First-principles data

Q: What does r²SCAN+rVV10 give for Zn₂Fe(001) (space group Cmcm, #63) (4.2 Å thick film) (remark: doubtful: it includes the strain energy of another functional's geometry)?
A: The surface energy is 1.57 J/m2.

Task: estimate the r²SCAN+rVV10 result for the (311) surface of NbRh3 (space group Pm-3m) (5.8 Å film).
Answer: surface energy 3.28 J/m2

Task: estimate the DFT-r2SCAN result for Al₃InSb₄(010) (space group Cm, #8) (11.1 Å thick film).
Answer: surface energy 0.58 J/m2

Task: estimate the PET-OMat-S (machine-learned potential) result for CuPdHfSi₂(100) (space group I4̄m2, #119) (7.5 Å thick film).
Answer: surface energy 1.74 J/m2

Task: estimate the DFT (LDA) result for Pt₅P₂(001) (space group C2/c, #15) (11.0 Å thick film) (remark: doubtful: it includes the strain energy of another functional's geometry).
Answer: surface energy 1.93 J/m2

Task: estimate the DFT-HSE06 result for IrBa₂O₄(100) (space group I4/mmm, #139) (8.0 Å thick film) (remark: doubtful: it includes the strain energy of another functional's geometry).
Answer: surface energy 0.88 J/m2

Task: estimate the DFT-HSE06 result for the (110) surface of TiVWMn (space group F-43m) (10.6 Å film) (remark: doubtful: it includes the strain energy of another functional's geometry).
Answer: surface energy 2.86 J/m2

Q: What does DFT (LDA) give for Sn₄GeTe₅(100) (space group I4, #79) (4.9 Å thick film) (remark: doubtful: it includes the strain energy of another functional's geometry)?
A: The surface energy is 0.39 J/m2.